Calculated properties

[ωB97X-D3(BJ)] the gas-phase oxidative addition WCp2 + HCl → WHCp2Cl: W Hirshfeld charge (product) = 0.27 e
[ωB97X-D3(BJ)] gas-phase oxidative addition WCp2 + NH3 → WH(NH2)Cp2: W Hirshfeld charge (product) = 0.31 e
[ωB97X-D3(BJ)] gas-phase reaction WF6 + SiH3OSiOSiH3 → W(SiF(OSiH3)2)F5, second reactant: a molecular model of a twofold Si, which is a silylene; surface modeled: silica: W Hirshfeld charge (product) = 0.82 e, Hirshfeld partial charge on Si at the reaction center of the product = 0.48 e
[ωB97X-D3(BJ)] insertion channel of the gas-phase SiF₂ + WF₆ reaction leading to W(SiF₃)F₅: W Hirshfeld charge (product) = 0.85 e, Si Hirshfeld charge (product) = 0.47 e
[ωB97X-D3(BJ)] the gas-phase insertion WOCl4 + SiH2 → WO(SiH2Cl)Cl3: W Hirshfeld charge (product) = 0.56 e, Si Hirshfeld charge (product) = 0.21 e
[ωB97X-D3(BJ)] the gas-phase addition WOCl4 + H2 → WH(OH)Cl4: W Hirshfeld charge (product) = 0.59 e
[ωB97X-D3(BJ)] the gas-phase reaction WF6 + cyclo[OSiH2OSiH2OSiH2] → W(OSiH2OSiH2OSiH2F)F5, second reactant: a molecular model of a siloxane ring of three Si; surface modeled: silica: W Hirshfeld charge (product) = 0.97 e, Hirshfeld partial charge on Si at the reaction center of the product = 0.50 e
[ωB97X-D3(BJ)] the gas-phase insertion WCl5 + SiCl2 → W(SiCl3)Cl4: W Hirshfeld charge (product) = 0.36 e, Si Hirshfeld charge (product) = 0.24 e
[ωB97X-D3(BJ)] gas-phase reaction WF6 + cyclo[OSiH2OSiH2] → W(OSiH2OSiH2F)F5, second reactant: a molecular model of a siloxane ring of two Si; surface modeled: silica: W Hirshfeld charge (product) = 0.97 e, Hirshfeld partial charge on Si at the reaction center of the product = 0.49 e